Computed values

When hcp Fe (P63/mmc) is calculated with revPBE (remark: doubtful), the electronic DOS in a window of about ±0.2 eV centered on the Fermi energy is 1.252 states/eV per atom and the Fermi-surface average of vF is 3.618 10⁵ m/s.
We ran DFT (PBEsol) on niccolite (NiAs) (at 15 GPa) and found that its electronic DOS in a window of about ±0.2 eV centered on the Fermi energy is 0.462 states/eV per atom, its Fermi-surface average of vF is 6.090 10⁵ m/s and its melting point is 1358 K. In experiments on NiAs (hexagonal, P63/mmc) at ambient pressure, the melting point is 967 °C.
When Si5C3Ge2 (Imm2) is calculated with SCAN, the electronic DOS in a window of about ±0.2 eV centered on the Fermi energy is 0.111 states/eV per atom.
We ran DFT (PBE) on CsLaAl2Ge2 (Pmm2) and found that its electronic DOS in a window of about ±0.2 eV centered on the Fermi energy is 0.610 states/eV per atom.